Relaxed structures from a DFT study of the gas-phase silylation Rh(hfac)(CO)2 + SiH2Cl2 → Rh(SiHCl2)(CO)2 + Hhfac; Hhfac: hexafluoroacetylacetone (enol), hfac: hexafluoroacetylacetonate

They can include metastable forms and fragments. Learned potentials proposed many of the starting structures.

An intermediate (7 C, 2 Cl, 6 F, 3 H, 4 O, 1 Rh and 1 Si atoms, singlet), relaxed in ωB97X-D3(BJ):
24
pbc="F F F"
Rh 0.699 0.926 -0.955
C 1.721 1.116 -2.506
O 2.353 1.197 -3.442
C -1.131 1.502 -1.786
O -2.108 1.853 -2.221
O 0.207 -1.201 -1.268
C -0.274 -1.927 -0.378
C -0.695 -1.571 0.922
H -1.096 -2.35 1.565
C -0.643 -0.273 1.421
O -0.219 0.791 0.884
C -1.186 -0.007 2.845
F -2.228 0.838 2.781
F -0.235 0.555 3.604
F -1.599 -1.125 3.461
C -0.427 -3.407 -0.818
F -1.287 -3.485 -1.846
F -0.886 -4.2 0.164
F 0.756 -3.891 -1.221
Cl 0.1 4.453 -0.898
Si 1.408 2.989 -0.269
H 2.057 0.612 -0.264
H 1.455 3.063 1.201
Cl 3.257 3.542 -0.974
